Formula	Space group	System	Functional	Result
AlY2CaO	P4/mmm, No. 123	-	mBEEF	electronic density of states near the Fermi level (within about 0.4 eV) 0.438 states/eV per atom
MoW6	Fmmm, No. 69	Ta on the Mo site, 25% Ta	DFT-PBEsol	electronic density of states near the Fermi level (within about 0.4 eV) 0.471 states/eV per atom
GeSe	Amm2, No. 38	-	DFT-HSE06	electronic density of states near the Fermi level (within about 0.4 eV) 0.056 states/eV per atom
MgZnGa6	P4/mmm	-	DFT-PBEsol	electronic density of states near the Fermi level (within about 0.4 eV) 0.370 states/eV per atom
Al2Mg6Sr	P4/mmm, No. 123	neutral Mg vacancy defect (site 2 of 3), 72-atom cell	MS-B86bl	electronic density of states near the Fermi level (within about 0.4 eV) 0.451 states/eV per atom
Pd5Co	R32, No. 155	Ir on the Co site, 1 in 4	HISS	electronic density of states near the Fermi level (within about 0.4 eV) 0.453 states/eV per atom; DOS spin polarization near EF -57.14 %; total spin magnetic moment of the cell 15.16 Bohr magnetons; maximum site-projected spin moment 2.702 Bohr magnetons
Ti2KF7	Cmmm, No. 65	-	DFT-HSE06	electronic density of states near the Fermi level (within about 0.4 eV) 0.000 states/eV per atom; maximum site-projected spin moment 0.803 Bohr magnetons
CuSr2Ba2	P4/mmm, No. 123	neutral interstitial Cu, 30-atom cell	vdW-DF3-opt1	electronic density of states near the Fermi level (within about 0.4 eV) 1.082 states/eV per atom
In2Ni3Se2 shandite	-	-	v2-sregTM	electronic density of states near the Fermi level (within about 0.4 eV) 0.493 states/eV per atom
La8P4S3	C2/m, No. 12	-	BEEF-vdW	electronic density of states near the Fermi level (within about 0.4 eV) 0.629 states/eV per atom
Zr3Pt4Si4	C2/m	-	DFT-r2SCAN	electronic density of states near the Fermi level (within about 0.4 eV) 0.302 states/eV per atom
AlPt4La2Ge3	P-4m2, No. 115	neutral Pt vacancy defect (site 1 of 3), 30-atom cell	DFT-r2SCAN	electronic density of states near the Fermi level (within about 0.4 eV) 0.489 states/eV per atom
hcp Fe	P6_3/mmc, No. 194	Cu substitutional, 1 in 36	optB86b-vdW	electronic density of states near the Fermi level (within about 0.4 eV) 1.338 states/eV per atom; maximum site-projected spin moment 0.269 Bohr magnetons
Y2Pt3CuGe4	P-4m2	neutral Pt vacancy (4-fold site), 30-atom cell	DFT-PBEsol	electronic density of states near the Fermi level (within about 0.4 eV) 0.441 states/eV per atom
Al3Pt2	P-3m1, No. 164	Si on the Pt site, 1 in 18	rev-vdW-DF2	electronic density of states near the Fermi level (within about 0.4 eV) 0.180 states/eV per atom
Ga6S6TeSe2	C2/m, No. 12	-	HSE06+D3(BJ)	electronic density of states near the Fermi level (within about 0.4 eV) 0.135 states/eV per atom